rev-vdW-DF2 gives atomic Cl adsorbed on Si-terminated PtSi(011) (axes b < a < c) precovered with 15.8 Si per nm² (cell cross-section 1.58 nm^2) (remark: the surface itself rearranges; the layer rearranges into a lower form than its reference; the search may have missed a lower arrangement of the layer) a closest Cl(ads)–Si(surf) contact of 2.08 Å.